Formula	Case	Functional	Remark	Result
amorphous InGaZnO_x (In/Ga/Zn molar ratio 4/2/3)	In atom (bonded to 4 O; to 5 O without the defect; 2.28 Å from the defect) at an O vacancy with one H 2.2 Å away (charge -1; as H on metal; the missing O was bonded to 2 In and 2 Ga; the metals nearest to the vacant site are In at 1.5 Å, Zn at 1.7 Å, In at 2.3 Å, Ga at 2.8 Å and Ga at 3.7 Å)	LAK on r2SCAN geometries	such values missed their lab check, which had only other elements; a learned potential made the glass; metals trap two of the electrons, and in HSE06 such forms are almost never as stable as charge +1	¹¹⁵In nuclear quadrupole coupling constant (C_Q) -204 MHz
amorphous InGaZnO_x (In/Ga/Zn molar ratio 5/1/3)	In atom (bonded to 6 O; 3.64 Å from the defect) at an O vacancy (charge +2; the missing O was bonded to 1 In, 1 Ga and 1 Zn; nearest metals Ga at 1.8 Å, Zn at 2.1 Å, In at 2.4 Å, Zn at 3.3 Å and In at 3.4 Å)	HSE06 on r2SCAN geometries	such values missed their lab check, which had only other elements; a learned potential made the glass	¹¹⁵In nuclear quadrupole coupling constant (C_Q) -210 MHz
amorphous InGaZnO_x (In/Ga/Zn molar ratio 1/2/1)	In atom (neighbours O at 2.06, 2.12, 2.18, 2.31 and 2.63 Å; H at 1.76 Å; nearest metal Ga at 3.12 Å; 1.76 Å from the defect) at an O vacancy with two H 2.2 and 4.7 Å away (charge +2; as one H on metal and a hydroxyl; the missing O was bonded to 2 In, 1 Ga and 1 Zn; the metals nearest to the vacant site are Zn at 2.0 Å, Ga at 2.1 Å, In at 2.5 Å, In at 2.9 Å and Ga at 3.2 Å)	LAK on r2SCAN geometries	such values missed their lab check, which had only other elements; a learned potential made the glass	¹¹⁵In nuclear quadrupole coupling constant (C_Q) -345 MHz; EFG asymmetry parameter η 0.46
amorphous In-Ga-Zn oxide (In:Ga:Zn = 3:2:1)	In atom (bonded to 5 O; to 6 O without the defect; 2.37 Å from the defect) at an O vacancy (charge +2; the missing O was bonded to 3 In and 1 Ga; nearest metals In at 2.3 Å, In at 2.4 Å, Ga at 2.4 Å, In at 2.5 Å and Ga at 3.7 Å)	r2SCAN	such values missed their lab check, which had only other elements; a learned potential made the glass	¹¹⁵In nuclear quadrupole coupling constant (C_Q) -355 MHz; EFG asymmetry parameter η 0.87
a-InGaO (In:Ga = 2:1)	In atom (bonded to 5 O; 3.40 Å from the defect) at an O vacancy holding one H (charge +1; as H on metal; the missing O was bonded to 2 In and 1 Ga; nearest metals Ga at 2.0 Å, In at 2.1 Å, In at 2.2 Å, In at 3.4 Å and In at 3.6 Å)	r2SCAN	such values missed their lab check, which had only other elements; a learned potential made the glass; includes a lasting rearrangement of the glass	¹¹⁵In nuclear quadrupole coupling constant (C_Q) 284 MHz; EFG asymmetry parameter η 0.14
glassy InGaZnO4	In atom (bonded to 5 O; 3.41 Å from the defect) at an O vacancy holding one H (charge -1; as H on metal; the missing O was bonded to 1 In, 2 Ga and 1 Zn; nearest metals Ga at 1.5 Å, Zn at 1.7 Å, In at 2.4 Å, Ga at 2.5 Å and Ga at 2.9 Å)	HSE06 on r2SCAN geometries	such values missed their lab check, which had only other elements; a learned potential made the glass; it may ionize in a larger cell; metals trap two of the electrons, and in HSE06 such forms are almost never as stable as charge +1	¹¹⁵In nuclear quadrupole coupling constant (C_Q) 287 MHz
amorphous In-Zn oxide (In:Zn = 5:1)	In atom (bonded to 5 O at 2.10 to 2.23 Å), defect-free, quenched sample 3	r2SCAN	such values missed their lab check, which had only other elements; a learned potential made the glass	¹¹⁵In nuclear quadrupole coupling constant (C_Q) 139 MHz; EFG asymmetry parameter η 0.34
amorphous In2O3	In atom (bonded to 5 O at 2.05 to 2.28 Å) (the higher in coupling of 2 such), defect-free, quenched sample 5	r2SCAN	such values missed their lab check, which had only other elements; a learned potential made the glass	¹¹⁵In nuclear quadrupole coupling constant (C_Q) 148 MHz; EFG asymmetry parameter η 0.30
amorphous In-Ga oxide (In:Ga = 1:5)	In atom (neighbours O at 2.15, 2.16, 2.16 and 2.23 Å; H at 1.68 Å; nearest metal Ga at 2.87 Å; 1.68 Å from the defect) at an O vacancy holding one H (charge -1; as H on metal; the missing O was bonded to 1 In and 2 Ga; nearest metals Ga at 1.4 Å, Ga at 1.6 Å, In at 2.4 Å, Ga at 2.9 Å and Ga at 3.4 Å)	HSE06 on r2SCAN geometries	such values missed their lab check, which had only other elements; a learned potential made the glass; metals trap two of the electrons, and in HSE06 such forms are almost never as stable as charge +1	¹¹⁵In nuclear quadrupole coupling constant (C_Q) -402 MHz; EFG asymmetry parameter η 0.28
amorphous InGaZnO_x (In/Ga/Zn molar ratio 10/1/1)	In atom (bonded to 5 O at 2.07 to 2.18 Å), defect-free, quenched sample 6	HSE06 on r2SCAN geometries	such values missed their lab check, which had only other elements; a learned potential made the glass	¹¹⁵In nuclear quadrupole coupling constant (C_Q) -135 MHz
amorphous InGaZnO_x (In/Ga/Zn molar ratio 2/1/3)	In atom (bonded to 6 O at 2.14 to 2.25 Å), defect-free, quenched sample 5	HSE06 on r2SCAN geometries	such values missed their lab check, which had only other elements; a learned potential made the glass	¹¹⁵In nuclear quadrupole coupling constant (C_Q) 120 MHz
amorphous InGaZnO_x (In/Ga/Zn molar ratio 2/1/1)	In atom (bonded to 6 O; 2.61 Å from the defect) at two interstitial H from a split H2 (charge 0; as one H on metal and a hydroxyl; the metals nearest to either H are In at 1.7 Å, Zn at 2.5 Å, Ga at 2.6 Å, In at 2.6 Å and Ga at 3.0 Å)	HSE06 on r2SCAN geometries	such values missed their lab check, which had only other elements; a learned potential made the glass; the structure isn't a minimum in HSE06; the sign means little, as η is near 1	¹¹⁵In nuclear quadrupole coupling constant (C_Q) 87 MHz
a-InZnO (In:Zn = 1:1)	In atom (bonded to 5 O at 2.07 to 2.28 Å), defect-free, quenched sample 7	r2SCAN	such values missed their lab check, which had only other elements; a learned potential made the glass; the sign means little, as η is near 1	¹¹⁵In nuclear quadrupole coupling constant (C_Q) 162 MHz; EFG asymmetry parameter η 0.97
amorphous InGaZnO_x (In/Ga/Zn molar ratio 2/3/1)	In atom (bonded to 5 O; to 6 O without the defect; 2.42 Å from the defect) at an O vacancy (charge 0; the missing O was bonded to 2 In and 2 Ga; nearest metals In at 1.9 Å, Ga at 1.9 Å, Ga at 2.4 Å, In at 2.4 Å and In at 3.6 Å)	HSE06 on r2SCAN geometries	such values missed their lab check, which had only other elements; a learned potential made the glass	¹¹⁵In nuclear quadrupole coupling constant (C_Q) 162 MHz
a-InGaO (In:Ga = 1:2)	In atom (bonded to 6 O; 3.86 Å from the defect) at an O vacancy (charge +2; the missing O was bonded to 1 In and 2 Ga; nearest metals In at 2.1 Å, Ga at 2.2 Å, Ga at 2.4 Å, Ga at 3.0 Å and Ga at 3.7 Å)	r2SCAN	such values missed their lab check, which had only other elements; a learned potential made the glass; includes a lasting rearrangement of the glass	¹¹⁵In nuclear quadrupole coupling constant (C_Q) -155 MHz; EFG asymmetry parameter η 0.50
amorphous In-Zn oxide (In:Zn = 2:1)	In atom (neighbours O at 2.10, 2.12, 2.15, 2.29 and 2.58 Å; H at 1.99 Å; nearest metal In at 3.25 Å; 1.99 Å from the defect) at interstitial H (charge -1; as H on metal; nearest metals In at 2.0 Å, In at 2.1 Å, In at 2.8 Å, In at 3.0 Å and Zn at 3.0 Å)	HSE06 on r2SCAN geometries	such values missed their lab check, which had only other elements; a learned potential made the glass; usually not the lowest form at this charge; includes a lasting rearrangement of the glass	¹¹⁵In nuclear quadrupole coupling constant (C_Q) 247 MHz; EFG asymmetry parameter η 0.44
amorphous InGaZnO_x (In/Ga/Zn molar ratio 1/1/2)	In atom (bonded to 5 O; 2.66 Å from the defect) at interstitial H (charge +1; as a hydroxyl; nearest metals Zn at 2.5 Å, Zn at 2.5 Å, In at 2.7 Å, In at 2.7 Å and In at 2.7 Å)	r2SCAN	such values missed their lab check, which had only other elements; a learned potential made the glass; includes a lasting rearrangement of the glass	¹¹⁵In nuclear quadrupole coupling constant (C_Q) -248 MHz; EFG asymmetry parameter η 0.75
amorphous InGaZnO_x (In/Ga/Zn molar ratio 5/1/6)	In atom (bonded to 5 O at 2.10 to 2.21 Å), defect-free, quenched sample 7	HSE06 on r2SCAN geometries	such values missed their lab check, which had only other elements; a learned potential made the glass	¹¹⁵In nuclear quadrupole coupling constant (C_Q) 137 MHz
a-InGaO (In:Ga = 3:1)	In atom (bonded to 5 O; 2.40 Å from the defect) at an O vacancy with one H 3.2 Å away (charge -1; as H on metal; the missing O was bonded to 4 In; the metals nearest to the vacant site are In at 1.8 Å, In at 1.8 Å, In at 2.4 Å, In at 3.8 Å and In at 3.8 Å)	r2SCAN	such values missed their lab check, which had only other elements; a learned potential made the glass; metals trap two of the electrons, and in HSE06 such forms are almost never as stable as charge +1; the sign means little, as η is near 1	¹¹⁵In nuclear quadrupole coupling constant (C_Q) 235 MHz; EFG asymmetry parameter η 0.93
amorphous In-Ga-Zn oxide (In:Ga:Zn = 2:1:2)	In atom (bonded to 5 O; to 4 O without the defect; 2.49 Å from the defect) at an O vacancy (charge +2; the missing O was bonded to 2 In and 1 Ga; nearest metals Ga at 2.0 Å, In at 2.2 Å, In at 2.5 Å, Ga at 3.3 Å and Zn at 3.6 Å)	HSE06 on r2SCAN geometries	such values missed their lab check, which had only other elements; a learned potential made the glass; includes a lasting rearrangement of the glass; the sign means little, as η is near 1	¹¹⁵In nuclear quadrupole coupling constant (C_Q) 296 MHz
amorphous InGaZnO_x (In/Ga/Zn molar ratio 1/3/6)	In atom (bonded to 6 O; 2.98 Å from the defect) at interstitial H (charge -1; as a hydroxyl; nearest metals Ga at 2.5 Å, Zn at 2.5 Å, In at 3.0 Å, In at 3.0 Å and Ga at 3.0 Å)	r2SCAN	such values missed their lab check, which had only other elements; a learned potential made the glass; it may ionize in a larger cell; metals trap two of the electrons, and in HSE06 such forms are almost never as stable as charge +1	¹¹⁵In nuclear quadrupole coupling constant (C_Q) 154 MHz; EFG asymmetry parameter η 0.87
a-InGaO (In:Ga = 1:1)	In atom (bonded to 6 O at 2.12 to 2.28 Å), defect-free, quenched sample 6	r2SCAN	such values missed their lab check, which had only other elements; a learned potential made the glass	¹¹⁵In nuclear quadrupole coupling constant (C_Q) -154 MHz; EFG asymmetry parameter η 0.88
amorphous InGaZnO_x (In/Ga/Zn molar ratio 4/1/1)	In atom (neighbours O at 2.13, 2.16, 2.20, 2.25 and 2.28 Å; H at 1.78 Å; nearest metal In at 3.21 Å; 1.78 Å from the defect) at an O vacancy holding two H (charge 0; as two H on metals; the missing O was bonded to 3 In; nearest metals In at 2.1 Å, In at 2.2 Å, In at 2.2 Å, In at 3.0 Å and In at 3.4 Å)	HSE06 on r2SCAN geometries	such values missed their lab check, which had only other elements; a learned potential made the glass	¹¹⁵In nuclear quadrupole coupling constant (C_Q) -293 MHz; EFG asymmetry parameter η 0.48
a-InZnO (In:Zn = 1:2)	In atom (bonded to 5 O; to 6 O without the defect; 2.67 Å from the defect) at an O vacancy (charge +2; the missing O was bonded to 2 In and 2 Zn; nearest metals Zn at 2.3 Å, Zn at 2.3 Å, In at 2.7 Å, In at 3.0 Å and Zn at 3.0 Å)	LAK on r2SCAN geometries	such values missed their lab check, which had only other elements; a learned potential made the glass	¹¹⁵In nuclear quadrupole coupling constant (C_Q) 203 MHz
amorphous InGaZnO_x (In/Ga/Zn molar ratio 3/1/1)	In atom (with a share of the trapped electrons; neighbours O at 2.14, 2.15, 2.18 and 2.32 Å; nearest metal Ga at 2.59 Å; 2.27 Å from the defect) at an O vacancy holding one H (charge -1; as H on metal; the missing O was bonded to 2 In, 1 Ga and 1 Zn; nearest metals Zn at 2.0 Å, Ga at 2.1 Å, In at 2.3 Å, In at 2.5 Å and In at 3.2 Å)	LAK on r2SCAN geometries	such values missed their lab check, which had only other elements; a learned potential made the glass; it may ionize in a larger cell; metals trap two of the electrons, and in HSE06 such forms are almost never as stable as charge +1	¹¹⁵In nuclear quadrupole coupling constant (C_Q) 353 MHz; EFG asymmetry parameter η 0.81
a-InZnO (In:Zn = 1:5)	In atom (neighbours O at 2.07, 2.17, 2.23, 2.41 and 2.45 Å; H at 1.78 Å; nearest metal Zn at 2.98 Å; 1.78 Å from the defect) at interstitial H (charge -1; as H on metal; nearest metals In at 1.8 Å, Zn at 2.7 Å, In at 2.8 Å, Zn at 2.9 Å and Zn at 2.9 Å)	r2SCAN	such values missed their lab check, which had only other elements; a learned potential made the glass; usually not the lowest form at this charge; includes a lasting rearrangement of the glass	¹¹⁵In nuclear quadrupole coupling constant (C_Q) -429 MHz; EFG asymmetry parameter η 0.29
a-InZnO (In:Zn = 1:3)	In atom (with a share of the trapped electrons; neighbours O at 2.21, 2.23, 2.27 and 2.42 Å; nearest metal Zn at 2.75 Å; 1.99 Å from the defect) at an O vacancy holding one H (charge -1; as H on metal; the missing O was bonded to 1 In and 3 Zn; nearest metals Zn at 1.3 Å, In at 2.0 Å, Zn at 2.1 Å, Zn at 2.3 Å and Zn at 3.1 Å)	r2SCAN	such values missed their lab check, which had only other elements; a learned potential made the glass; it may ionize in a larger cell; metals trap two of the electrons, and in HSE06 such forms are almost never as stable as charge +1	¹¹⁵In nuclear quadrupole coupling constant (C_Q) -239 MHz; EFG asymmetry parameter η 0.87